formula & symmetry & system & theory & minimum pitch between two waveguides at 560 nm [nm] \\
\hline
Zn3Al2Te6 & R3 & gap: HSE06, wavelength: 560, height: 112 & MPB, on r2SCAN with the gap of HSE06 & 494 \\